{"compound": "bilayer of BiTeCl (Te-Bi-Cl from the bottom) on BiTeCl (Cl-Bi-Te from the bottom) in AcB AcB stacking", "system": "sites labeled bottom to top, uppercase for anions and lowercase for cations", "method": "DFT-LDA", "remark": "not checked against measurements", "stacking energy relative to AcB CbA [meV per unit cell]": -30.34, "interlayer distance between facing atomic planes [Å]": 2.882, "in-plane rigid-layer mode frequency [cm-1]": 19.8, "layer-breathing phonon frequency with the layers treated as rigid [cm-1]": 27.2}
{"compound": "gaseous ReO2F3", "system": "name: trifluorodioxorhenium", "method": "binary-encounter-Bethe (BEB) theory on G0W0 levels//ωB97X-D3(BJ)", "remark": "not checked against measurements", "peak electron-impact total ionization cross section (TICS) [Å²]": 10.3, "position of the maximum in the electron ionisation cross-section [eV]": 110}
{"compound": "C on O's site with added H near the interface of amorphous SiO₂ on amorphous InGaZnO₄ (model 2)", "system": "a-InGaZnO₄ side of interface 1, d = 3.7 Å", "method": "TASK", "remark": "one site in one model; the glass itself may hold the carrier; the passivant doesn't stay bonded at the defect; includes a wider rearrangement of the stack; an unsure charge correction; its depth differs with its charge; the same calculation in HSE06 missed its lab check", "(+7/-1) charge transition level above the VBM of amorphous InGaZnO₄ [eV]": 1.70}
{"compound": "α-quartz SiO2", "space_group": "P3221", "system": "Ge on Si's site next to interstitial Na, charge 0, spin 1/2, about C1 symmetry, nucleus: O with 1 Si at 1.60 Å, 1 Ge at 1.91 Å and 1 Na at 2.41 Å, 1.91 Å from the atom with the most spin", "method": "r²SCAN on HSE06 geometries", "remark": "this charge is never the stable one; in a test radical the isotropic part was over 25% off the all-electron value", "¹⁷O isotropic hyperfine coupling constant [MHz]": -131, "¹⁷O dipolar hyperfine coupling T (A∥ = a_iso + 2T) [MHz]": -29.1}